Task: estimate the r2SCAN+SOC result for MnCr4Te8 (No. 166).
Answer: orbital moments (spins along c, Mn) 0.025 μB and orbital moments (spins along a, Mn) 0.041 μB

Q: What does r2SCAN with HSE06 band edges give for S on F's site in BaAuSF (Cmme) (in the growth that favours it most)?
A: The formation energy with Fermi level in mid gap is 0.94 eV.